Crystal  Symmetry  Case  Method  Remark  Result
BaO6SrTi2  Fm-3m, cubic  ε_biax = +2.4% in the (001) plane  MACE-MPA-0 (machine-learned potential)  -  strain energy 13.80 meV/atom; mean in-plane normal stress in the tension-positive convention 6.918 GPa
Ca3Cu2O4Cl2  I4/mmm  -1.2% uniaxial strain along [001]  PET-OMat-S (machine-learned potential)  -  strain energy 0.223 meV/atom; uniaxial stress (+ tensile, − compressive) -0.442 GPa
ordered AlP0.5As0.5  Pmn21, orthorhombic  ε_biax = +1.6% in the (001) plane  PBEsol  -  strain energy 5.769 meV/atom; mean in-plane normal stress in the tension-positive convention 2.662 GPa
NbO2  I41/amd, tetragonal  ε_biax = +1.5% in the (001) plane  PET-OMat-S (machine-learned potential)  -  strain energy 10.25 meV/atom; mean in-plane normal stress in the tension-positive convention 8.494 GPa
ordered Sn0.5Si0.5O2  P21, monoclinic  ε_biax = +1% in the (010) plane  rigid-ion Morse (force field)  doubtful: it relaxed to a cell whose proportions differ from the given one's by over 8%  strain energy 0.383 meV/atom; mean in-plane normal stress in the tension-positive convention 0.390 GPa
Cu2Mg  I4/mmm, tetragonal  uniaxial [100] strain of +1.5%  PBE+D3(BJ)  doubtful  strain energy -0.477 meV/atom
CdZnTe2  P3m1  +1.6% biaxial strain in the (0001) plane  bond-order (force field)  -  strain energy 4.446 meV/atom; mean in-plane normal stress in the tension-positive convention 1.368 GPa
Ge2Si  P3m1  +3% biaxial strain in the (0001) plane  PBEsol  -  strain energy 21.02 meV/atom; mean in-plane normal stress in the tension-positive convention 4.799 GPa
orthorhombic Cl2Pb  -  ε_biax = +3.6% in the (010) plane  PBEsol  -  strain energy 5.991 meV/atom; mean in-plane normal stress in the tension-positive convention 1.011 GPa
MoSeTe  P-3m1, trigonal  ε_biax = -2.4% in the (0001) plane  PBE+D3(BJ)  -  strain energy 15.84 meV/atom; mean in-plane normal stress in the tension-positive convention -4.923 GPa
ordered NaCl0.75Br0.25  I4/mmm, tetragonal  ε_biax = +0.75% in the (100) plane  MACE-MPA-0+D3(BJ) (machine-learned potential)  -  strain energy 0.463 meV/atom; mean in-plane normal stress in the tension-positive convention 0.422 GPa
ZrMoTe4  P-6m2  +4.5% biaxial strain in the (0001) plane, other dimensions held  rev-vdW-DF2  -  strain energy 38.25 meV/atom; mean in-plane normal stress in the tension-positive convention 4.661 GPa
As2TiW  Imm2, orthorhombic  ε_biax = +0.5% in the (010) plane  PET-OMat-S (machine-learned potential)  -  strain energy 0.526 meV/atom; mean in-plane normal stress in the tension-positive convention 1.044 GPa
SrFe2HfO6  R3  +3% biaxial strain in the (0001) plane, other dimensions held  MACE-MPA-0 (machine-learned potential)  -  strain energy 24.76 meV/atom; mean in-plane normal stress in the tension-positive convention 10.21 GPa
cubic O3W  -  uniaxial ε_[110] = -1.5%, ε_⊥ = 0  PBE  -  strain energy 4.000 meV/atom; uniaxial stress (+ tensile, − compressive) -6.263 GPa
Pb3Ti2SnO9  P4mm  +0.75% biaxial strain in the (001) plane  r2SCAN  doubtful: it includes the strain energy of another functional's geometry  strain energy 0.112 meV/atom